Simulation summary

The band of the O-H stretch of hydrogen-bonded OH bonded to Si (5 modes per cell) on α-quartz SiO2(10-10) with 7.6 vicinal silanols per nm² (1.3 nm² cell) was studied in r2SCAN+rVV10 (remark: not checked against measurements), where its I_IR per cell (E ⊥ surface) equals 3.1 km/mol. Within DFT (PBEsol), the band of the umbrella of SiH3 bonded to Si (one mode per cell) at the reacting site after the step SiH4(g) → SiH3* + H* (at an adatom and the nearest rest atom (bare Si and bare Si)) on clean Si(111)-2×2 with adatoms (simulation cell of 1.5 nm²) (remark: not checked against measurements; the product may have lower forms; rough, from few k-points) is found to have an in-plane infrared intensity I_x + I_y per cell of 0.4 km/mol. Within DFT (PBEsol), the band of the scissor of NH2 bonded to Si (6 modes per cell) on (101̄0) face of beta-Si₃N₄ carrying 4.5 NH₂ sites and 4.5 NH sites per nm² (simulation cell of 1.3 nm²) (remark: not checked against measurements; rough, from few k-points) is found to have an in-plane infrared intensity I_x + I_y per cell of 34 km/mol. Within r2SCAN+rVV10, the band of the Ge-H stretch of GeH bonded to Ge and two Si (one mode per cell) at the reacting site after the step Si-H* + HfCl4 → Si-HfCl3* + HCl on (2×1)-reconstructed Si₀.₅Ge₀.₅(100) surface with each dimer atom capped by a single H (simulation cell of 1.2 nm²) (remark: not checked against measurements; this method's intensities are noisy on Si and Ge, and weak ones by twofold or more; one random arrangement of the alloy; the product may have lower forms) is found to have an I_IR per cell (E ⊥ surface) of 14 km/mol. Within DFT (PBEsol), the band of the bend of OH bonded to two Hf (the 3rd highest in wavenumber of 5 such; 4 modes per cell) at the reacting site after the step O-H* + HfCl4 → O-HfCl3* + HCl on hydroxylated (001)-oriented monoclinic HfO₂ surface with 7.6 × 10¹⁴ bridging OH/cm² (simulation cell of 1.1 nm²) (remark: not checked against measurements; the product may have lower forms; rough, from few k-points) is found to have an in-plane infrared intensity I_x + I_y per cell of 940 km/mol. The band of the antisymmetric C-H stretch of CH3 bonded to Si (6 modes per cell) at the reacting site after the step C-H* + SiMe3(NMe2) → C-SiMe3* + HNMe2 on H-terminated diamond(111) (one H per surface C atom) (simulation cell of 0.9 nm²) was studied in rev-vdW-DF2 (remark: not checked against measurements; the product may have lower forms), where its I_IR per cell (E ⊥ surface) equals 30 km/mol. The band of the scissor of PH2 bonded to Ge (one mode per cell) at the reacting site after the step PH3(g) → PH2* + H* (at two bonded surface atoms (bare Ge and bare Ge)) on Ge(110) slab with H atoms on the remaining surface sites (simulation cell of 1.4 nm²) was studied in rev-vdW-DF2 (remark: not checked against measurements; the product may have lower forms), where its I_IR per cell (E ⊥ surface) equals 0.0 km/mol. The band of the antisymmetric Hf-O stretch of O bonded to two Al and Hf (mixed with the skeletal bend at Al bonded to six O; one mode per cell) at the reacting site after the step O-H* + O-HfCl3* → (O)2HfCl2* + HCl (earlier: HfCl4 binds at O-H and loses Cl as HCl) on hydroxyl-covered (0001) face of alpha-Al₂O₃ with 15.3 bridged OH groups/nm² (simulation cell of 1.4 nm²) was studied in r2SCAN+rVV10 (remark: not checked against measurements; the product may have lower forms; less sure, as it couples to atoms that were held), where its I_IR per cell (E ⊥ surface) equals 26 km/mol. The band of the antisymmetric C-H stretch of CH3 bonded to Si (6 modes per cell) at the reacting site after the step N-H* + SiMe3(NMe2) → N-SiMe3* + HNMe2 on NH₂/H-terminated AlN(101̄0) (one NH₂ on each surface Al, one H on each surface N) (simulation cell of 0.9 nm²) was studied in r2SCAN+rVV10 (remark: not checked against measurements; the product may have lower forms), where its I_IR per cell (E ⊥ surface) equals 24 km/mol.